{"formula": "rhombohedral SrCaO2", "sg": "R-3m", "xc": "rigid-ion Morse (force field)", "elastic stiffness constant C44 [GPa]": 70.93, "Poisson's ratio (Hill)": 0.269, "longitudinal wave velocity of the polycrystalline aggregate [km s⁻¹]": 6.142, "polycrystalline shear wave velocity [km s⁻¹]": 3.453, "elastic-constant Debye temperature T_D [K]": 461.8}
{"formula": "tetragonal BaEu4Ca", "sg": "P4/mmm", "xc": "SevenNet-0 (machine-learned potential)", "elastic stiffness constant C44 [GPa]": 8.95, "Poisson's ratio (Hill)": 0.300, "longitudinal wave velocity of the polycrystalline aggregate [km s⁻¹]": 2.171, "polycrystalline shear wave velocity [km s⁻¹]": 1.161, "elastic-constant Debye temperature T_D [K]": 107.0}